DFT results

tetragonal ScZrBi [I4/mmm] was studied in r²SCAN+rVV10, where its net magnetization equals 0.00 μ_B/atom.